First-principles data

With HSE06+D3, we obtain for an isolated sheet of CaPS$_3$ (space group R$\bar{3}$, no. 148) (2 layers) an ionisation energy of 7.54 eV.

With N12-SX, we obtain for the Cs$_2$MgCl$_4$ (100) surface (space group I4/mmm, no. 139) (5.1 Å film) an ionisation energy of 6.63 eV.

With DFT (r2SCAN), we obtain for the BaHfSe$_3$ (001) surface (space group Cmcm, no. 63) (10.4 Å film) an ionisation energy of 4.90 eV.

Calculations on the (0001) surface of RbMo3Se3 (space group P63/m) (8.9 Å film) with hybrid DFT (HSE06) yield an ionisation energy of 4.72 eV.

Calculations on the Fr$_2$TeS$_2$ (110) surface (space group Cmc2$_1$, no. 36) (6.4 Å film) with DFT (PBEsol) yield an ionisation energy of 3.51 eV.

With DFT (r2SCAN), we obtain for an isolated sheet of MgTeMoO$_6$ (space group P2$_1$2$_1$2, no. 18) (1 layer) an ionisation energy of 8.20 eV.

With vdW-DF3-opt1, we obtain for the MgSeO$_4$ (100) surface (space group I$\bar{4}$, no. 82) (10.8 Å film) an ionisation energy of 8.62 eV.

With MS0, we obtain for the (100) surface of Li2AcBS4 (space group I-42m) (12.6 Å film) an ionisation energy of 6.23 eV.

With r2SCAN+D3(BJ), we obtain for a sheet of Hf2Zr3Se10 (space group C2/m) (2 layers) an ionisation energy of 5.91 eV.

With r2SCAN+D3(BJ), we obtain for an isolated sheet of HfSeTe (space group P2$_1$/m, no. 11) (1 layer) an ionisation energy of 5.06 eV.

With r2SCAN+rVV10, we obtain for the BaFe$_2$H$_6$ (10$\bar{1}$1) surface (space group P6/mmm, no. 191) (6.2 Å film) an ionisation energy of 3.42 eV.

Calculations on the ordered CsCl$_{0.75}$Br$_{0.25}$ (100) surface (space group I4/mmm, no. 139) (3.5 Å film) with PBEsol+D3 yield an ionisation energy of 5.28 eV.